{"formula": "MnCoHfSi2", "sg": "I-4m2", "xc": "PBEsol+DMFT", "calculated Eg [eV]": 0.00}
{"formula": "S7 Se1 Sn3 V1", "sg": "#156", "xc": "sX-LDA", "calculated Eg [eV]": 0.00}
{"formula": "HfTiSnS6", "sg": "R3", "xc": "r²SCAN+D3(BJ)", "calculated Eg [eV]": 0.61}
{"formula": "Co2 Fe2 Pd3", "sg": "#160", "case": "(0001)-plane biaxial strain: +0.8%", "xc": "PBEsol", "calculated Eg [eV]": 0.00}
{"formula": "C7H7N5O2S", "sg": "#2", "xc": "HSEsol", "calculated Eg [eV]": 4.79}
{"formula": "Ag1 Cu4 Ga2 Li1 S8", "sg": "#38", "case": "(010)-plane biaxial strain: +1%", "xc": "PBEsol", "calculated Eg [eV]": 0.00}
{"formula": "Zr2Mo2C3", "sg": "R-3m", "xc": "HISS", "calculated Eg [eV]": 0.00}
{"formula": "Ga2 S2 Te1", "sg": "#109", "case": "(110)-plane biaxial strain: -2%", "xc": "PBEsol", "calculated Eg [eV]": 1.86}